S<sub>O</sub>-Sn<sub>Hf</sub> in monoclinic HfO<sub>2</sub> (charge -2, on the O site with 3 Hf at 2.04 to 2.14 Å, atom: S with 4 Hf at 2.38 to 3.13 Å, 1 Sn at 2.65 Å and 8 O at 2.65 to 3.04 Å, part of the defect) was studied in r2SCAN ΔSCF (remark: such values missed their lab check, which had only other elements), where its S 2p core-level shift with respect to S_O in the 0 charge state equals -0.53 eV, its initial-state component of the S 2p XPS chemical shift, referenced to sulfur substituting for oxygen in the 0 charge state equals -0.37 eV and its final-state relaxation contribution to the S 2p BE shift (reference: S on the O sublattice at charge 0) equals -0.16 eV.
S<sub>O</sub>-Li<sub>i</sub> in monoclinic Ga<sub>2</sub>O<sub>3</sub> (charge +1, on the O site with 3 Ga at 1.84 to 1.94 Å, atom: S with 3 Ga at 2.17 to 2.29 Å and 1 O at 2.81 Å, part of the defect) was studied in PBEsol ΔSCF on r2SCAN geometries (remark: such values missed their lab check, which had only other elements), where its S 2p core-level shift with respect to S_O in the 0 charge state equals 0.34 eV.
Within PBEsol ΔSCF on HSE06+D3(BJ) geometries, an S atom (bonded to 3 Mo at 2.35 to 2.36 Å; 3.1 Å from the defect's centre; 1.5 Å into the monolayer MoS2 from the other interface) at an S vacancy (charge 0; 1.6 Å into the monolayer MoS2 from the interface) in a stack of monolayer MoS<sub>2</sub> capped with amorphous Al<sub>2</sub>O<sub>3</sub> (remark: atoms' shifts narrowly missed their lab check; one small model of the interface) is found to have a S 2p core-level binding-energy shift relative to the mean line inside the defect-free monolayer MoS<sub>2</sub> of 0.02 eV, an initial-state part of the S 2p shift (relative to the mean line inside the monolayer MoS2 without the defect) of -0.08 eV and a final-state (screening) part of the S 2p shift (relative to the mean line inside the monolayer MoS2 without the defect) of 0.10 eV.
S<sub>C</sub>-F<sub>i</sub> in 4H-SiC (4H polytype, charge +1, on the C site with 4 Si at 1.88 to 1.90 Å, atom: S with 4 Si at 2.10 to 2.25 Å and 1 F at 2.23 Å, part of the defect) was studied in r2SCAN ΔSCF (remark: such values missed their lab check, which had only other elements), where its S 2p core-level shift with respect to S_C in the +2 charge state equals -0.62 eV, its initial-state component of the S 2p XPS chemical shift, referenced to sulfur substituting for carbon in the +2 charge state equals -0.60 eV and its final-state relaxation contribution to the S 2p BE shift (reference: S on the C sublattice at charge +2) equals -0.02 eV.
An S atom (bonded to 3 Mo at 2.39 to 2.40 Å; 2.9 Å from the defect's centre; 1.5 Å into the monolayer MoS2 from the interface) at an O vacancy (charge +2; 1.1 Å into the amorphous HfO2 from the interface) in a stack of amorphous HfO2 on monolayer MoS2 was studied in HSE06 ΔSCF on HSE06+D3(BJ) geometries (remark: atoms' shifts narrowly missed their lab check; one small model of the interface; the defect has rebonded away from its first site), where its S 2p core-level binding-energy shift relative to the mean line inside the defect-free monolayer MoS<sub>2</sub> equals 0.17 eV.
Within PBEsol ΔSCF on r2SCAN geometries, Au<sub>Zn</sub> in sphalerite (ZnS) (charge -1, atom: S with 3 Zn at 2.28 Å and 1 Au at 2.48 Å, 2.5 Å from the defect) (remark: such values missed their lab check, which had only other elements) is found to have a S 2p core-electron binding energy shift (ΔCEBE) relative to the pristine lattice of -0.70 eV.
Within r2SCAN ΔSCF, Mg<sub>C</sub>-S<sub>C</sub> in cubic C in Fd-3m, cubic (charge -2, atom: S with 4 C at 1.75 to 1.94 Å and 1 Mg at 2.18 Å, part of the defect) (remark: such values missed their lab check, which had only other elements; one k-point can split like atoms by about 0.3 eV) is found to have a S 2p core-level shift with respect to S_C in the +2 charge state of -7.36 eV, an initial-state component of the S 2p XPS chemical shift, referenced to sulfur substituting for carbon in the +2 charge state of -7.33 eV and a final-state relaxation contribution to the S 2p BE shift (reference: S on the C sublattice at charge +2) of -0.03 eV.
Within r2SCAN ΔSCF, Be on B's site next to S on N's site in BN in F-43m (charge 0, atom: S with 3 B at 1.77 Å and 1 Be at 1.85 Å, part of the defect) (remark: such values missed their lab check, which had only other elements) is found to have a S 2p core-level shift with respect to S_N in the +1 charge state of -1.45 eV, an initial-state component of the S 2p XPS chemical shift, referenced to sulfur substituting for nitrogen in the +1 charge state of -1.56 eV and a final-state relaxation contribution to the S 2p BE shift (reference: S on the N sublattice at charge +1) of 0.11 eV.